Calculated properties

* (0001)-oriented hexagonal La2O3 with a hydroxylated surface carrying 10.0 OH sites per nm², surface O atom (bonded to 2 H and 2 La; donating an H bond to F, donating an H bond to O; 0.2 Å above the adsorbate-free surface's top heavy atom) beside the adsorbed product of the step O-H* + WF6 → O-WF5* + HF, adsorbate coverage of 0.83 per nm²: PBEsol ΔSCF on r2SCAN+rVV10 geometries (remark: its lab check passed, but had no case like this; one of several forms of this termination; the surface is metastable, as it has a lower form; the substrate's O line converged slowly; the product may have lower forms; a little less sure, as it converged slowly) O 1s CLS relative to the substrate component 3.73 eV
* amorphous HfO2 film on amorphous Al2O3, O atom (bonded to 3 Al at 1.73 to 1.94 Å; 3.7 Å from the defect's centre; 3.7 Å into the amorphous Al2O3 from the interface) at interstitial H (charge -1; 4.7 Å into the amorphous Al2O3 from the interface) in a stack: r2SCAN ΔSCF on HSE06 geometries (remark: atoms' shifts narrowly missed their lab check; one small model of the interface; not converged with the cell's size) ΔBE(O 1s) vs. the interior mean of defect-free amorphous Al2O3 -0.33 eV
* amorphous In-Zn oxide (In:Zn = 1:3), O atom (neighbours Zn at 1.92 Å (which has 4 O), Zn at 1.95 Å (3 O), Zn at 1.98 Å (4 O), Zn at 2.05 Å (4 O); 2.71 Å from the defect) at an O vacancy (charge 0; the missing O was bonded to 1 In and 3 Zn; nearest metals Zn at 1.5 Å, Zn at 1.5 Å, In at 2.1 Å, Zn at 2.5 Å and Zn at 3.0 Å): LAK ΔSCF on r2SCAN geometries (remark: not checked against measurements; a learned potential made the glass; it may ionize in a larger cell) XPS chemical shift ΔEb of the O 1s level relative to its mean in the defect-free film -0.20 eV
* amorphous HfO2 film on amorphous InGaZnO4, O atom (bonded to 1 Ga at 1.84 Å and 2 In at 2.11 to 2.26 Å; 1.5 Å from the defect's centre; 5.0 Å into the amorphous InGaZnO4 from the interface) at interstitial H (charge +1; 4.0 Å into the amorphous InGaZnO4 from the interface) in a stack: r2SCAN ΔSCF on HSE06 geometries (remark: atoms' shifts narrowly missed their lab check; one small model of the interface) ΔBE(O 1s) vs. the interior mean of defect-free amorphous InGaZnO4 0.23 eV
* SiO2 on the (001) surface of Si0.75Ge0.25 constrained in plane to the silicon lattice, O atom (bonded to 2 Si at 1.57 to 1.75 Å with an angle of 136°; 2.3 Å from the defect's centre; 3.1 Å into the amorphous SiO2 from the interface) at interstitial H (charge -1; 4.5 Å into the amorphous SiO2 from the interface) in a stack: r2SCAN ΔSCF on HSE06 geometries (remark: atoms' shifts narrowly missed their lab check; one small model of the interface; the alloy is an ordered stand-in) ΔBE(O 1s) vs. the interior mean of defect-free amorphous SiO2 -2.67 eV
* amorphous Al2O3 film on amorphous InGa3Zn2O8, O atom (bonded to 2 Al at 1.70 to 1.81 Å with an angle of 156°; 4.7 Å from the defect's centre; 3.7 Å into the amorphous Al2O3 from the other interface) at an O vacancy (charge 0; 5.2 Å into the amorphous Al2O3 from the interface) in a stack: HSE06 ΔSCF (remark: atoms' shifts narrowly missed their lab check; one small model of the interface) ΔBE(O 1s) vs. the interior mean of defect-free amorphous Al2O3 -1.50 eV
* Ga2O3 in the amorphous state, O atom (of a hydroxyl; neighbours Ga at 1.83 Å (which has 4 O), Ga at 1.94 Å (4 O); H at 1.006 Å; 1.01 Å from the defect) at interstitial H (charge +1; as a hydroxyl; nearest metals Ga at 2.3 Å, Ga at 2.4 Å, Ga at 2.4 Å, Ga at 2.5 Å and Ga at 2.9 Å): HSE06 ΔSCF on r2SCAN geometries (remark: a learned potential made the glass; without the cell's charged background, about 0.2 eV higher per unit of positive charge) XPS chemical shift ΔEb of the O 1s level relative to its mean in the defect-free film 1.15 eV
* α-cristobalite SiO2(101) surface with 4.9 single silanol groups per nm², O atom (bonded to C and Ga; accepting 2 H bonds from O) of intact adsorbed GaMe2(OiPr), adsorbate coverage of 0.61 per nm²: PBEsol ΔSCF on r2SCAN+rVV10 geometries (remark: not checked against measurements) core-level O 1s binding-energy shift (relative to O bonded to C and Ga in gaseous GaMe2(OiPr)) 0.36 eV
* hydroxylated monoclinic HfO2(-111), with 2.3 terminal OH, 2.3 bridging OH and 2.3 H2O per nm², O atom (bonded to H and C, and to Hf of the surface) of intact adsorbed EtOH, coverage 0.76 per nm²: HSE06 ΔSCF on r2SCAN+rVV10 geometries (remark: not checked against measurements) ΔEB(O 1s) relative to O bonded to H and C in gas-phase EtOH -0.36 eV
* amorphous Ga-Zn-O with Ga:Zn = 2:1, O atom (neighbours Ga at 1.79 Å (which has 4 O), Ga at 1.82 Å (4 O), Zn at 2.10 Å (5 O); 3.01 Å from the defect) at an O vacancy (charge +2; the missing O was bonded to 3 Ga; nearest metals Ga at 2.0 Å, Ga at 2.5 Å, Ga at 3.1 Å, Ga at 3.5 Å and Ga at 3.5 Å): LAK ΔSCF on r2SCAN geometries (remark: not checked against measurements; a learned potential made the glass; without the cell's charged background, about 0.2 eV higher per unit of positive charge) XPS chemical shift ΔEb of the O 1s level relative to its mean in the defect-free film -0.13 eV
* cation-terminated In0.5Ga0.5As(001)/Al2O3 heterostructure, O atom (bonded to 3 Al at 1.70 to 1.93 Å; 5.0 Å from the defect's centre; 5.2 Å into the amorphous Al2O3 from the interface) at an O vacancy (charge 0; 0.8 Å into the amorphous Al2O3 from the interface) in a stack: r2SCAN ΔSCF on HSE06 geometries (remark: atoms' shifts narrowly missed their lab check; one small model of the interface; the alloy is an ordered stand-in; atoms move off their sites) ΔBE (O 1s, same atom, with defect minus without) -0.08 eV
* orthorhombic-phase Hf0.5Zr0.5O2 with TiN(111) top and bottom electrodes and 5.6 O atoms added per nm², added O atom (bonded to 6 Ti at 2.22 to 2.25 Å; 3.5 Å into the electrode from the electrode's outer plane that the polarization points towards) at O on N's site (3.5 Å into the electrode from the electrode's outer plane that the polarization points towards) in a stack: PBEsol ΔSCF on r2SCAN geometries (remark: atoms' shifts narrowly missed their lab check; one small model of the interface; the oxide has a head-to-head domain wall; the shift's zero is unsure by a few tenths of an eV; includes this model's interface dipole) O 1s core-level shift vs. the average line 3–5.5 Å from the metal in pristine orthorhombic Hf0.5Zr0.5O2 -0.44 eV, initial-state part of the O 1s shift (relative to the mean line 3 to 5.5 Å from the metal in the orthorhombic Hf0.5Zr0.5O2 without the defect) 0.24 eV, final-state (screening) part of the O 1s shift (relative to the mean line 3 to 5.5 Å from the metal in the orthorhombic Hf0.5Zr0.5O2 without the defect) -0.68 eV
* hydroxylated monoclinic ZrO2(-111), with 4.5 bridging OH per nm², O atom (bonded to H and P; donating an H bond to O; one of 2 alike) of intact adsorbed BuPO3H2, coverage 0.75 per nm²: PBEsol ΔSCF on r2SCAN+rVV10 geometries (remark: not checked against measurements; at best metastable, as a reacted form is lower) core-level O 1s binding-energy shift (relative to O bonded to H and P in gaseous BuPO3H2) -2.17 eV
* amorphous In-Ga-O with In:Ga = 1:2, O atom (neighbours Ga at 1.91 Å (which has 5 O), In at 2.07 Å (5 O), In at 2.15 Å (7 O)), undefected host, quenched structure no. 3: HSE06 ΔSCF on r2SCAN geometries (remark: not checked against measurements; a learned potential made the glass) XPS chemical shift ΔEb of the O 1s level relative to its mean in the defect-free film -0.89 eV
* Cu2O (copper oxide) (space group Pn-3m, #224), complex of Zn replacing Cu and a vacancy on the O sublattice, charge +1, atom: O with 3 Cu at 1.86 to 1.87 Å and 1 Zn at 1.93 Å, 1.9 Å from the defect: r2SCAN ΔSCF (remark: such values missed their lab check) O 1s XPS chemical shift relative to the defect-free host 0.41 eV, initial-state component of the oxygen 1s XPS chemical shift, referenced to the defect-free host 0.52 eV, screening contribution to the O 1s binding-energy shift with respect to the pristine crystal -0.11 eV
* amorphous In-Zn oxide (In:Zn = 1:2), O atom (neighbours Zn at 2.07 Å (which has 4 O), Zn at 2.12 Å (4 O), In at 2.16 Å (5 O), In at 2.20 Å (5 O); 3.0 Å from the defect) at an O vacancy holding one H (charge +1; as H on metal; the missing O was bonded to 1 In and 3 Zn; nearest metals Zn at 1.9 Å, Zn at 2.0 Å, In at 2.3 Å, Zn at 2.6 Å and Zn at 3.4 Å): LAK ΔSCF on r2SCAN geometries (remark: not checked against measurements; a learned potential made the glass; without the cell's charged background, about 0.2 eV higher per unit of positive charge) XPS chemical shift ΔEb of the O 1s level relative to its mean in the defect-free film -0.26 eV
* amorphous In-Ga-O with In:Ga = 3:1, O atom (of those within 4 Å) whose 1s level changes most at an O vacancy holding two H (charge 0): r2SCAN ΔSCF (remark: not checked against measurements; a learned potential made the glass) O 1s core-level shift (CLS) averaged over 8 sites and referenced to the mean O binding energy in the defect-free film -0.24 eV, O 1s core-level binding energy shift relative to the O average in the defect-free film (minimum over 8 sites) -0.58 eV, O 1s core-level binding energy shift relative to the O average in the defect-free film (maximum over 8 sites) 0.23 eV, site-to-site variation (1σ) in the O 1s core-level shift across 8 sites 0.27 eV
* amorphous In-Ga-Zn oxide (In:Ga:Zn = 2:1:1), O atom (of those within 4 Å) whose 1s level changes most at an O vacancy (charge +2): r2SCAN ΔSCF (remark: not checked against measurements; a learned potential made the glass; without the cell's charged background, about 0.2 eV higher per unit of positive charge; some sites aren't minima in HSE06; some sites include a lasting rearrangement of the glass) mean core-level binding-energy shift ΔEB of O 1s (3 sites bonded to 3 In and 1 Ga, zero at the O average of the defect-free film) 0.45 eV, O 1s BE shift vs. the defect-free film's O mean (average of the 6 sites with 1 In, 1 Ga, and 1 Zn nearest neighbors) 0.33 eV
* SiO2 film on the Si(110) substrate, O atom (bonded to 2 Si at 1.61 to 1.62 Å with an angle of 138°; 2.2 Å from the defect's centre; 1.8 Å into the amorphous SiO2 from the interface) at a Si dangling bond (backed by two O and one Si) with added Cl (charge 0; 1.8 Å into the amorphous SiO2 from the interface) in a stack: PBEsol ΔSCF on HSE06 geometries (remark: atoms' shifts narrowly missed their lab check; one small model of the interface) ΔBE(O 1s) vs. the interior mean of defect-free amorphous SiO2 -0.46 eV, O 1s core-level shift in the initial-state approximation, relative to the average for atoms inside the amorphous SiO2 in the absence of the defect 0.17 eV, final-state term in ΔEB(O 1s), taking the interior mean of the defect-free amorphous SiO2 as zero -0.63 eV
* α-Al2O3 (space group R-3c), Hf on Al's site next to Mg on Al's site, charge 0, atom: O with 2 Al at 1.81 to 1.91 Å, 1 Hf at 1.95 Å and 1 Mg at 2.14 Å, 2.0 Å from the defect: r2SCAN ΔSCF (remark: such values missed their lab check) O 1s XPS chemical shift relative to the defect-free host -0.04 eV, initial-state component of the oxygen 1s XPS chemical shift, referenced to the defect-free host 0.15 eV, screening contribution to the O 1s binding-energy shift with respect to the pristine crystal -0.19 eV
* TaN(001)/m-HfO2(001)/TaN(001) stack, O atom (bonded to 2 Hf at 1.90 to 1.95 Å with an angle of 140°; 2.5 Å from the defect's centre; 2.7 Å into the monoclinic HfO2(001) from the electrode's outer plane) at an O vacancy (1.9 Å into the monoclinic HfO2(001) from the electrode's outer plane) in a stack: LAK ΔSCF on r2SCAN geometries (remark: atoms' shifts narrowly missed their lab check; one small model of the interface; the stack has a lower, rebuilt form; atoms move off their sites; the shift's zero is unsure by a few tenths of an eV) O 1s XPS chemical shift relative to the average binding energy 3–5.5 Å from the metal electrode in defect-free monoclinic HfO2(001) -1.10 eV
* amorphous ZrO2 film on amorphous SiO2, O atom (bonded to 3 Zr at 1.96 to 2.18 Å; 3.3 Å from the defect's centre; 1.5 Å into the amorphous ZrO2 from the interface) at an O vacancy (charge +1; spin moment 1 μB; 2.8 Å into the amorphous ZrO2 from the interface) in a stack: r2SCAN ΔSCF on HSE06 geometries (remark: atoms' shifts narrowly missed their lab check; one small model of the interface; the mean of any spin-split line; includes a wider rearrangement of the stack; atoms move off their sites) ΔBE (O 1s, same atom, with defect minus without) 0.63 eV
* non-crystalline In–Ga–Zn oxide with [In]:[Ga]:[Zn] = 3:2:1, O atom (neighbours Ga at 1.82 Å (which has 4 O), In at 2.09 Å (6 O), In at 2.14 Å (6 O)), undefected host, quenched structure no. 4: LAK ΔSCF on r2SCAN geometries (remark: not checked against measurements; a learned potential made the glass) XPS chemical shift ΔEb of the O 1s level relative to its mean in the defect-free film -0.54 eV
* orthorhombic Hf0.5Zr0.5O2(100) film on an amorphous SiO2 substrate, O atom (bonded to 1 Si at 1.65 Å, 1 Zr at 2.07 Å and 1 Hf at 2.47 Å; 3.6 Å from the defect's centre; at the interface) at an O vacancy with added 2 H (charge +2; 0.7 Å into the amorphous SiO2 from the interface) in a stack: r2SCAN ΔSCF on HSE06 geometries (remark: atoms' shifts narrowly missed their lab check; one small model of the interface; the alloy is an ordered stand-in; includes a wider rearrangement of the stack) ΔBE (O 1s, same atom, with defect minus without) 0.66 eV
* clean Al(111), O atom (bonded to 3 Al of the surface) of reacted N2O (split into N2 (with no bond to the surface) and O (on Al)), adsorbate coverage of 0.91 per nm²: RPBE ΔSCF on r2SCAN+rVV10 geometries (remark: not checked against measurements; other products may be lower) O 1s BE shift (after adding the work function of the surface without adsorbates, reference: O attached to N in N2O vapor) -6.83 eV
* (111) surface of iridium with 25% of its fcc hollows occupied by oxygen in a 2×2 superstructure, O atom (in Cl3MoO; bonded to Mo, and to Ir of the surface) of reacted MoOCl4 (split into Cl3MoO (on Ir and O) and Cl (on Ir)), adsorbate coverage of 0.98 per nm²: RPBE ΔSCF on r2SCAN+rVV10 geometries (remark: not checked against measurements; other products may be lower) O 1s BE shift (after adding the work function of the surface without adsorbates, reference: O attached to Mo in MoOCl4 vapor) -3.09 eV
* amorphous Al2O3 film on amorphous InGaZnO4, O atom (bonded to 1 Ga at 1.84 Å, 1 Zn at 2.04 Å and 1 In at 2.16 Å; 2.7 Å from the defect's centre; 1.7 Å into the amorphous InGaZnO4 from the interface) at an O vacancy (charge 0; 3.9 Å into the amorphous InGaZnO4 from the interface) in a stack: r2SCAN ΔSCF on HSE06 geometries (remark: atoms' shifts narrowly missed their lab check; one small model of the interface; includes a wider rearrangement of the stack) ΔBE (O 1s, same atom, with defect minus without) -0.02 eV
* amorphous In-Ga-Zn oxide (In:Ga:Zn = 10:1:1), O atom (neighbours Ga at 1.91 Å (which has 4 O), In at 2.11 Å (5 O), In at 2.26 Å (6 O), In at 2.30 Å (6 O)), defect-free, quenched sample 6: LAK ΔSCF on r2SCAN geometries (remark: not checked against measurements; a learned potential made the glass) XPS chemical shift ΔEb of the O 1s level relative to its mean in the defect-free film 0.45 eV
* Al0.25Ga0.75N(0001) with an overlayer of Al2O3, O atom (bonded to 3 Al at 1.74 to 1.90 Å; 2.2 Å from the defect's centre; 3.0 Å into the amorphous Al2O3 from the interface at the Ga face (0001) of Al0.25Ga0.75N) at an O vacancy (charge 0; 3.6 Å into the amorphous Al2O3 from the interface at the Ga face (0001) of Al0.25Ga0.75N) in a stack: PBEsol ΔSCF on HSE06 geometries (remark: atoms' shifts narrowly missed their lab check; one small model of the interface; the glass has partly ordered) ΔBE (O 1s, same atom, with defect minus without) 0.10 eV, O 1s ΔBE, initial-state part (with defect minus without, same atom) 0.30 eV, final-state contribution to the O 1s core-level shift relative to the same atom without the defect -0.20 eV
* amorphous Al2O3 film on amorphous In3GaZn2O8, O atom (bonded to 1 Zn at 1.96 Å, 2 In at 2.10 to 2.16 Å and 1 Ga at 2.14 Å; 5.0 Å from the defect's centre; 6.8 Å into the amorphous In3GaZn2O8 from the interface) at an O vacancy (charge +2; 6.8 Å into the amorphous In3GaZn2O8 from the interface) in a stack: PBEsol ΔSCF on HSE06 geometries (remark: atoms' shifts narrowly missed their lab check; one small model of the interface; includes a wider rearrangement of the stack; an unsure alignment) ΔBE (O 1s, same atom, with defect minus without) 1.06 eV, O 1s ΔBE, initial-state part (with defect minus without, same atom) 1.26 eV, final-state contribution to the O 1s core-level shift relative to the same atom without the defect -0.20 eV
* bare (100) face of TiN, O atom (in C4H10O3P; bonded to P, and to Ti of the surface; one of 2 alike) of reacted BuPO3H2 (split into C4H10O3P (on Ti) and H (on Ti)), adsorbate coverage of 0.56 per nm²: PBEsol ΔSCF on r2SCAN+rVV10 geometries (remark: not checked against measurements; other products may be lower) core-level O 1s binding-energy shift (relative to O bonded to P in gaseous BuPO3H2, after adding the adsorbate-free surface's work function) -2.44 eV
* W(001)/o-Hf0.5Zr0.5O2/W(001) capacitor with an excess of 6.0 O/nm², O atom (bonded to 1 Si at 1.70 Å, 2 Hf at 2.19 to 2.28 Å and 1 Zr at 2.33 Å; bonded to the added Si; 4.4 Å into the orthorhombic Hf0.5Zr0.5O2 from the electrode's outer plane that the polarization points towards) at Si on Zr's site (3.5 Å into the orthorhombic Hf0.5Zr0.5O2 from the electrode's outer plane that the polarization points towards) in a stack: r2SCAN ΔSCF (remark: atoms' shifts narrowly missed their lab check; one small model of the interface; the stack has a lower, rebuilt form; atoms move off their sites) ΔBE (O 1s, same atom, with defect minus without) 1.76 eV